DFT results

Compound  Symmetry  Case  Theory  Remark  Result
triclinic (C2H6)(CH4)(HCl)2(PBrF2)  No. 2  (210) surface plane  r²SCAN+rVV10  perhaps lowered by a distortion  surface energy 0.09 J m-2
tetragonal intermetallic Ba4PtBi2  No. 122  temperature: 600, bands: hse06, carriers: electrons, doping: 19  AMSET without the carriers' screening of phonons (r²SCAN's bands fitted to HSE06's, with spin-orbit coupling)  -  μe (AMSET, 600 K) 13 cm2/V·s; electron drift mobility along the second-best axis at T = 600 K from AMSET 2 cm2/V·s; relative contribution of polar optical phonons to electron scattering in the pure crystal at 600 K 94 %; inverse electron lifetime due to polar phonons in the impurity-free crystal at 600 K 262.4 per ps; μe (n = 10¹⁹ cm⁻³, 600 K, AMSET) 13 cm2/V·s; electrical conductivity at an electron concentration of 10¹⁹ cm⁻³ and 600 K (AMSET) 23 S/cm
orthorhombic lithium calcium aluminum silicide LiCa2AlSi2  No. 72  -  r²SCAN with spin-orbit coupling  -  r2SCAN+SOC band gap 0.00 eV
orthorhombic intermetallic Th3Os  No. 63  -  r2SCAN  -  formation energy per atom -0.25 eV atom⁻¹
EuBe8As2P4  Immm  (107) surface  r²SCAN+rVV10  -  workfunction 3.80 eV
ThTiO4  I41/a  -  r²SCAN with the gap of HSE06, with independent particles  -  largest principal value of the long-wavelength refractive index n∞ 2.12; Wemple–DiDomenico oscillator energy 9.1 eV
tetragonal zinc iron oxide ZnFeO2  No. 131  -  r²SCAN+U  -  bulk modulus B0 146 GPa
rhombohedral ordered GeSe0.2S0.8  No. 160  (10-17) surface plane  r2SCAN  -  surface energy 0.25 J m-2
Sr2CaGa8  Immm  -  r2SCAN  -  modulus of rigidity 36 GPa; modulus of elasticity 87 GPa
monoclinic lead titanium oxide PbTi3O7  No. 11  -  HSE06  -  static εr 48.9
rhombohedral sodium hexafluoroaluminate (Na3AlF6)  No. 146  -  r²SCAN, for one domain at 0 K  -  magnitude of the longitudinal piezoelectric coefficient d33 along c 24.6 pC/N
orthorhombic BeAlAsTe  No. 25  -  r2SCAN  -  D_calc 4.33 g cm⁻³; signed distance to the hull of all other phases (positive above) 69 meV per atom; cohesive energy Ec 3.61 eV atom⁻¹
monoclinic barium lutetium tantalum sulfide Ba2LuTaS6  No. 14  -  HSE06  -  theoretical band gap Eg 1.83 eV
monoclinic platinum gallium oxide PtGa2O5  No. 12  -  HSE06  -  magnetic moment 0.00 Bohr magnetons per atom
Ba4PbZr2PoO12  R3  -  r²SCANh  -  magnetic moment 0.00 Bohr magnetons per atom
tetragonal intermetallic PaAu2Sn  No. 139  -  r2SCAN  -  atomic volume 22.0 Å³ per atom
huntite-type yttrium gallium borate  -  -  r²SCAN, static, by perturbation theory  -  maximum static SHG coefficient for parallel polarizations 2.04 pm/V; static powder d_eff 1.41 pm/V
cubic actinium gold antimonide Ac3Au3Sb4  No. 220  -  r2SCAN  -  atomic volume 28.6 Å³ per atom
trigonal LiCa3Mg5P5S  No. 156  -  HSEsol  -  magnetic moment 0.00 Bohr magnetons per atom
orthorhombic gadolinium scandium oxide Gd3ScO6  No. 36  -  r2SCAN  -  modulus of rigidity 61 GPa; modulus of elasticity 160 GPa
monoclinic manganese palladium fluoride Mn2PdF6  No. 8  -  r²SCANh  -  largest atomic magnetic moment 4.23 μB; saturation magnetic polarisation Js 0.00 T; energy gain of the FM state over the most stable alternative spin configuration -37 meV per magnetic atom
rhombohedral KAu3SnSi2Te6  No. 146  (01-15) surface plane  r²SCAN+rVV10  -  surface energy 0.35 J m-2
tetragonal ZrNi2B2C  No. 139  (101) surface plane, non-spin-polarized  r2SCAN  -  surface energy 2.33 J m-2
tetragonal barium zinc gallium nitride BaZn2Ga2N4  No. 84  temperature: 300  Boltzmann equation in the hybrid HSE06  -  orientationally averaged κph at room temperature from the BTE with HSE06 force constants 6.57 W/mK; HSE06 lattice thermal conductivity along the least conductive direction at room temperature 4.87 W/mK; κ_lat anisotropy (most conductive over least conductive direction) at room temperature in HSE06 2; mean relative phonon linewidth at room temperature (HSE06) 1.3 %; κC/(κP + κC) at room temperature (phonon BTE, HSE06) 4.00 %
rhombohedral yttrium iron iridium arsenide YFe3IrAs12  No. 148  -  PBEsol  -  modulus of rigidity 95 GPa; modulus of elasticity 232 GPa
YBeGe2  Cmcm  (131) surface  r²SCAN+rVV10  -  surface energy 0.80 J m-2
Mg2ScAsSe2  P3m1  (01-12) surface  r²SCAN+rVV10  -  surface energy 0.63 J m-2
orthorhombic molybdenum trioxide  -  -  r²SCAN+rVV10  -  magnetic moment 0.00 Bohr magnetons per atom
PbSn2GeTe4  R3m  (01-18) surface  r²SCAN+rVV10  -  surface energy 0.35 J m-2
tetragonal Rb2ZnSiTe4  No. 121  temperature: 300, mass of: Rb, mass: 204.4  Boltzmann equation in r²SCAN, with Rb's mass set to 204.4  -  κl,avg (300 K, BTE, r2SCAN, mass of one element modified) 0.89 W/mK; lattice thermal conductivity along the most conductive direction at room temperature (BTE, r2SCAN, atomic mass of one element changed) 1.60 W/mK; smallest principal component of the lattice thermal conductivity tensor at room temperature from the Boltzmann transport equation with r²SCAN and a modified mass for one element 0.54 W/mK; ratio of κph along the most conductive direction to that along the least conductive at room temperature with one element assigned a different mass (Boltzmann transport, r²SCAN meta-GGA) 2.98; direction-averaged κL at room temperature without isotope scattering (r2SCAN phonon BTE, modified atomic mass for one element) 0.92 W/mK; mean relative phonon linewidth at room temperature (BTE, r2SCAN, one element's mass changed) 2.69 %
trigonal yttrium thorium nitride Y3Th6N8  No. 162  -  r2SCAN  -  bulk modulus B0 145 GPa
monoclinic magnesium mercury cadmium antimonide Mg3HgCd2Sb12  No. 5  -  r²SCAN+rVV10  -  modulus of rigidity 14 GPa; modulus of elasticity 37 GPa